CdK₂I₄ [P2₁/m] by r2SCAN+rVV10 -> minimum cadmium–iodine bond distance d_min 2.77 Å, minimum potassium–iodine bond distance d_min 3.50 Å